Computed values

| Crystal | Case | Functional | Remark | Hf 4f7/2 CLS relative to the substrate component [eV] | Hf 4f7/2 CLS in the initial-state approximation, relative to the substrate peak [eV] | Hf 4f7/2 final-state shift vs. the substrate line [eV] |
|---|---|---|---|---|---|---|
| hydroxyl-covered monoclinic HfO2(-111) with OH densities of 2.3 nm⁻² (terminal) and 2.3 nm⁻² (bridging) | surface Hf atom (bonded to 6 O, and to N of the adsorbate; 1.5 Å below the adsorbate-free surface's top heavy atom; one of 2 alike) beside intact adsorbed Mo(NtBu)2(NMe2)2, adsorbate coverage of 0.57 per nm² | r2SCAN ΔSCF on r2SCAN+rVV10 geometries | its lab check passed, but had no case like this; less sure for a transition metal in a compound | -0.07 | -0.06 | -0.01 |